Crystal  Case  Functional  Length of the Hf–F bond [angstrom]  Minimum Hf–O(H2O) bond distance [angstrom]  max. hafnium–water bond length r(Hf–O_w) [angstrom]
aqueous [HfF4(H2O)4]  dodecahedral, singlet  B3LYP-D4/C-PCM with no outer waters  2.017  2.382  2.407